Calculated properties

We ran HSE06 on Si on La's site next to Y on La's site in hexagonal La2O3 (P-3m1) (charge 0, spin 1/2, about Cs symmetry, nucleus: La with 7 O at 2.37 to 2.75 Å, 7.0 Å from the atom with the most spin) (remark: this charge is never the stable one; the isotropic part lacks core polarization) and found that its ¹³⁹La A-tensor principal component (smallest in magnitude) is 11.7 MHz, its intermediate-magnitude principal value of the ¹³⁹La hyperfine tensor is 12.3 MHz and its largest-magnitude principal value of the ¹³⁹La hyperfine tensor is 12.7 MHz. When La on Hf's site next to Ti on Hf's site in HfSiO4 (I41/amd) (charge +1, spin 1, about C1 symmetry, nucleus: La with 8 O at 2.31 to 2.46 Å, part of the defect, 4.83 Å from the atom with the most spin) is calculated with HSE06 (remark: the isotropic part lacks core polarization), the ¹³⁹La A-tensor principal component (smallest in magnitude) is 4.32 MHz, the intermediate-magnitude principal value of the ¹³⁹La hyperfine tensor is 14.0 MHz and the largest-magnitude principal value of the ¹³⁹La hyperfine tensor is 16.2 MHz.